Calculated properties

Q: What does r²SCAN + T-matrix and Boltzmann transport give for substitutional C on the Mg site in MgO (Q = -2 e, N_unpaired = 2, C shifted off the lattice site (quasi-interstitial with adjacent vacancy), free-carrier scattering omitted, N_defect = 1 x 10^20 cm^-3, at 300 K within the RTA) (remark: this method missed its lab check on dopants that give free carriers; the defect's scattering is probably a little low; leaves out scattering by the defect's spin or reorientation)?
A: The vibrational frequency below which modes carry 50% of the phonon heat flux is 6.1 THz and the phonon MFP Λ at κ_cum/κ_L = 50% is 20 nm.

Task: estimate the PBEsol (partly with r²SCAN force constants) + T-matrix and Boltzmann transport result for substitutional Y on the In site in bixbyite In2O3 in Ia-3, no. 206 (In site with C2 symmetry, neutral charge state, defect concentration 1×10²⁰ cm⁻³, T = 300 K, RTA) (remark: the same calculation in r2SCAN missed its lab check).
Answer: vibrational frequency below which modes carry 50% of the phonon heat flux 1.5 THz and phonon MFP Λ at κ_cum/κ_L = 50% 120 nm

Task: estimate the HSE06 (partly with r²SCAN force constants) + T-matrix and Boltzmann transport result for a substitutional Ru impurity in cubic diamond (C) (1e20 neutral defects per cm³ at 300 K, in the relaxation time approximation) (remark: the same calculation in r2SCAN missed its lab check; from a small supercell, whose images affect the defect strongly).
Answer: vibrational frequency below which modes carry 50% of the phonon heat flux 12 THz and phonon MFP Λ at κ_cum/κ_L = 50% 170 nm

Task: estimate the PBEsol (partly with r²SCAN force constants) + T-matrix and Boltzmann transport result for interstitial O in β-Si3N4 in P63/m, no. 176 (1e20 neutral defects per cm³ at 300 K, in the relaxation time approximation) (remark: the same calculation in r2SCAN missed its lab check; this method makes the pure crystal's conductivity far too high).
Answer: vibrational frequency below which modes carry 50% of the phonon heat flux 3.7 THz and phonon MFP Λ at κ_cum/κ_L = 50% 280 nm

Task: estimate the HSE06 (partly with r²SCAN force constants) + T-matrix and Boltzmann transport result for Mo on Al's site in wurtzite AlN in P63mc (charge +1, 2 unpaired electrons, no free-carrier scattering, 1e20 defects/cm³, 300 K, relaxation-time approximation) (remark: the same calculation in r2SCAN missed its lab check on dopants that give free carriers; the defect's scattering is probably a little low; leaves out scattering by the defect's spin or reorientation).
Answer: vibrational frequency below which modes carry 50% of the phonon heat flux 5.9 THz and phonon MFP Λ at κ_cum/κ_L = 50% 80 nm

Task: estimate the HSE06 (partly with r²SCAN force constants) + T-matrix and Boltzmann transport result for Fe on Al's site in zinc-blende AlAs in F-43m (neutral, 5 unpaired electrons, 1e20 defects/cm³, 300 K, relaxation-time approximation) (remark: the same calculation in r2SCAN missed its lab check; leaves out scattering by the defect's spin or reorientation).
Answer: vibrational frequency below which modes carry 50% of the phonon heat flux 1.9 THz and phonon MFP Λ at κ_cum/κ_L = 50% 280 nm

Q: What does HSE06 (partly with r²SCAN force constants) + T-matrix and Boltzmann transport give for substitutional Nb on the Si site in 3C-SiC (charge state +1, free-carrier scattering neglected, defect concentration 1 × 10²⁰ cm⁻³, T = 300 K, RTA) (remark: the same calculation in r2SCAN missed its lab check on dopants that give free carriers; the defect's scattering is probably a little low; may not be converged in the phonon mesh; from a small supercell, whose images affect the defect strongly)?
A: The vibrational frequency below which modes carry 50% of the phonon heat flux is 2.2 THz and the phonon MFP Λ at κ_cum/κ_L = 50% is 1700 nm.

Q: What does r²SCAN + T-matrix and Boltzmann transport give for Se on As's site in zinc-blende GaAs in F-43m (charge +1, no free-carrier scattering, 1e20 defects/cm³, 300 K, relaxation-time approximation) (remark: this method missed its lab check on dopants that give free carriers; the defect's scattering is probably a little low)?
A: The vibrational frequency below which modes carry 50% of the phonon heat flux is 1.7 THz and the phonon MFP Λ at κ_cum/κ_L = 50% is 190 nm.

Task: estimate the HSE06 (partly with r²SCAN force constants) + T-matrix and Boltzmann transport result for interstitial As in c-BN (charge state -1, free-carrier scattering neglected, defect concentration 1 × 10²⁰ cm⁻³, T = 300 K, RTA) (remark: the same calculation in r2SCAN missed its lab check on dopants that give free carriers; the defect's scattering is probably a little low; from a small supercell, whose images affect the defect strongly).
Answer: vibrational frequency below which modes carry 50% of the phonon heat flux 5.2 THz and phonon MFP Λ at κ_cum/κ_L = 50% 350 nm

Task: estimate the HSE06 (partly with r²SCAN force constants) + T-matrix and Boltzmann transport result for interstitial Cu in ZnO (charge state +1, free-carrier scattering neglected, defect concentration 1 × 10²⁰ cm⁻³, T = 300 K, RTA) (remark: the same calculation in r2SCAN missed its lab check on dopants that give free carriers; the defect's scattering is probably a little low).
Answer: vibrational frequency below which modes carry 50% of the phonon heat flux 1.6 THz and phonon MFP Λ at κ_cum/κ_L = 50% 160 nm

Q: What does HSE06 (partly with r²SCAN force constants) + T-matrix and Boltzmann transport give for substitutional vanadium on the Al site in α-Al2O3 (within the relaxation time approximation at 300 K, 1 × 10^20 defects per cm^3, each with charge -1 and 3 unpaired electrons, no scattering by free carriers) (remark: the same calculation in r2SCAN missed its lab check on dopants that give free carriers; the defect's scattering is probably a little low; leaves out scattering by the defect's spin or reorientation)?
A: The vibrational frequency below which modes carry 50% of the phonon heat flux is 4.5 THz and the phonon MFP Λ at κ_cum/κ_L = 50% is 57 nm.

Q: What does PBEsol (partly with r²SCAN force constants) + T-matrix and Boltzmann transport give for substitutional As on the In site in InN (charge state +2, free-carrier scattering neglected, defect concentration 1 × 10²⁰ cm⁻³, T = 300 K, RTA) (remark: the same calculation in r2SCAN missed its lab check on dopants that give free carriers; the defect's scattering is probably a little low; the host's gap nearly or wholly closes in this functional)?
A: The vibrational frequency below which modes carry 50% of the phonon heat flux is 1.6 THz and the phonon MFP Λ at κ_cum/κ_L = 50% is 430 nm.